Task: estimate the PBEsol result for L12 Pd3Ag (under biaxial strain of -0.75% in the (001) plane) (remark: doubtful).
Answer: average Fermi velocity 3.127 10⁵ m/s

Q: What does r2SCAN give for In4BiSb3 (I4mm) (under 1 GPa) (remark: without LO-TO splitting)?
A: The highest phonon wavenumber at q = 0 (without LO–TO splitting) is 157 1/cm.